Calculated properties

TiNbSnC (space group P63mc) was studied in r2SCAN meta-GGA (remark: metallic, and in good metals electrons carry most of the heat), where its κ_el at 300 K from the Wiedemann–Franz relation equals 27 W/mK, its K/G equals 1.95, its longitudinal acoustic velocity equals 6.05 km/s, its shear sound velocity equals 3.34 km/s, its mean sound speed equals 3.72 km/s, its T_Debye equals 446 K and its theoretical minimum κ_L equals 1.2 W/mK.
CrB-type ThRh was studied in r2SCAN meta-GGA (remark: metallic, and in good metals electrons carry most of the heat), where its κ_el at 300 K from the Wiedemann–Franz relation equals 53 W/mK, its K/G equals 5.37, its longitudinal acoustic velocity equals 3.52 km/s, its shear sound velocity equals 1.36 km/s, its mean sound speed equals 1.54 km/s, its T_Debye equals 161 K and its theoretical minimum κ_L equals 0.43 W/mK.
Within r2SCAN meta-GGA, CaHgSn (space group P63mc) (remark: metallic, and in good metals electrons carry most of the heat) is found to have a κ_el at 300 K from the Wiedemann–Franz relation of 11 W/mK, a K/G of 1.63, a longitudinal acoustic velocity of 3.46 km/s, a shear sound velocity of 2.01 km/s, a mean sound speed of 2.23 km/s, a T_Debye of 223 K and a theoretical minimum κ_L of 0.47 W/mK.
Sr2MgAu (space group Amm2) was studied in r2SCAN meta-GGA (remark: metallic, and in good metals electrons carry most of the heat), where its κ_el at 300 K from the Wiedemann–Franz relation equals 25 W/mK, its K/G equals 2.64, its longitudinal acoustic velocity equals 2.91 km/s, its shear sound velocity equals 1.46 km/s, its mean sound speed equals 1.64 km/s, its T_Debye equals 151 K and its theoretical minimum κ_L equals 0.31 W/mK.
Co2PdTe4 (space group Fd-3m) was studied in r2SCAN meta-GGA (remark: metallic, and in good metals electrons carry most of the heat), where its κ_el at 300 K from the Wiedemann–Franz relation equals 15 W/mK, its K/G equals 2.87, its longitudinal acoustic velocity equals 4.07 km/s, its shear sound velocity equals 1.98 km/s, its mean sound speed equals 2.23 km/s, its T_Debye equals 236 K and its theoretical minimum κ_L equals 0.56 W/mK.
Ca2Rh5B4 (space group Fmmm) was studied in r2SCAN meta-GGA (remark: metallic, and in good metals electrons carry most of the heat), where its κ_el at 300 K from the Wiedemann–Franz relation equals 17 W/mK, its K/G equals 1.94, its longitudinal acoustic velocity equals 6.39 km/s, its shear sound velocity equals 3.54 km/s, its mean sound speed equals 3.94 km/s, its T_Debye equals 491 K and its theoretical minimum κ_L equals 1.3 W/mK.
TiAsTe (space group Immm) was studied in r2SCAN meta-GGA (remark: metallic, and in good metals electrons carry most of the heat), where its κ_el at 300 K from the Wiedemann–Franz relation equals 14 W/mK, its K/G equals 1.24, its longitudinal acoustic velocity equals 5.13 km/s, its shear sound velocity equals 3.20 km/s, its mean sound speed equals 3.52 km/s, its T_Debye equals 384 K and its theoretical minimum κ_L equals 0.86 W/mK.
AlTi3N2 (space group P63/mmc) was studied in r2SCAN meta-GGA (remark: metallic, and in good metals electrons carry most of the heat), where its κ_el at 300 K from the Wiedemann–Franz relation equals 11 W/mK, its K/G equals 1.42, its longitudinal acoustic velocity equals 9.00 km/s, its shear sound velocity equals 5.43 km/s, its mean sound speed equals 6.00 km/s, its T_Debye equals 784 K and its theoretical minimum κ_L equals 2.1 W/mK.